DFT results

Rb2SrMgBi2 (P-4m2); hybrid DFT (HSE06); computed band gap E_g: 0.96 eV
orthorhombic W3MoC4 (Amm2, orthorhombic); DFT-PBEsol; density of states N(E) averaged over approximately E_F ± 0.2 eV: 0.166 states/eV per atom; Hill shear modulus: 286.2 GPa; isotropic Young's modulus in the Voigt–Reuss–Hill (VRH) scheme: 693.2 GPa; ν_H: 0.211; speed of sound (longitudinal, polycrystalline): 7.451 km/s; polycrystalline transverse sound velocity: 4.509 km/s
monoclinic Y4Sc2C3 (C2/m, monoclinic); hybrid DFT (HSE06); density of states N(E) averaged over approximately E_F ± 0.2 eV: 0.510 states/eV per atom; Hill shear modulus: 38.81 GPa; isotropic Young's modulus in the Voigt–Reuss–Hill (VRH) scheme: 98.89 GPa; ν_H: 0.274; speed of sound (longitudinal, polycrystalline): 5.465 km/s; polycrystalline transverse sound velocity: 3.049 km/s
monoclinic LiCuIn2Te3Se (Cm, monoclinic); hybrid DFT (HSE06); average distance from Te to its 4 nearest neighbors: 2.739 Å; average distance from Se to its 4 nearest neighbors: 2.567 Å
monoclinic Ba2La2O2S3 (C2/m, monoclinic); hybrid DFT (HSE06); V/N: 26.4 Å³ per atom
cubic W6SiAs (Pm-3, cubic); hybrid DFT (HSE06); softest optical mode frequency at q = 0 (negative if unstable): 92.04 cm-1
tetragonal BaNiZnAs2 (I-4m2, tetragonal); DFT (r2SCAN); D_calc: 6.438 g cm⁻³; avg. NN distance r_NN: 2.643 Å; lattice parameter a: 4.089 Å; unit-cell parameter c: 12.69 Å; average distance from the Ni site to its 4 nearest neighbors: 2.450 Å
orthorhombic SnHfO4 (Pmmm, orthorhombic); DFT-PBEsol; softest optical mode frequency at q = 0 (negative if unstable): 60.52 cm-1
cubic calcium bromide (Fm-3m, cubic); PET-MAD-S 1.6+D3(BJ) (machine-learned potential); ΔE_f: -2.44 eV/atom; vs experimental value: CaBr2 (Pnnm): formation enthalpy = -683.2 kJ/mol, or -2.36 eV/atom (single crystal, 298.15 K, solution calorimetry)
AgZnAlTe3 (P1); DFT (r2SCAN); V/N: 30.0 Å³ per atom
Lu3As2S (P-3m1); DFT (r2SCAN); density of states N(E) averaged over approximately E_F ± 0.2 eV: 0.229 states/eV per atom; intraband plasma frequency ω_p (isotropic average): 4.539 eV; Drude ħω_p (ab-plane component): 4.666 eV; Drude ħω_p (c-axis component): 4.272 eV; ρ_0λ averaged over transport directions: 21.02 10⁻¹⁶ Ω m²; ρλ figure of merit for basal-plane transport: 19.92 10⁻¹⁶ Ω m²
tetragonal Ni4MgIn5Sn2 (P-42m, tetragonal); PET-OMat-S (machine-learned potential); ΔE_f: -0.16 eV/atom